DFT results

With PBEsol ΔSCF on r2SCAN+rVV10 geometries, we obtain for a surface W atom (bonded to 10 W, and to N of the adsorbate; 0.1 Å above the adsorbate-free surface's top heavy atom; one of 2 alike) beside the adsorbed product of the step SiH3(NiPr2) → SiH3* + NiPr2* on bare W(110) slab (adsorbed at a surface density of 0.88 × 10¹⁴ per cm²) (remark: its lab check passed, but had no case like this; the product may have lower forms) a core-level W 4f7/2 binding energy (from the Fermi level, calibrated to one measured line) of 31.25 eV and a core-level W 4f7/2 binding-energy shift (relative to the substrate's own line) of -0.14 eV.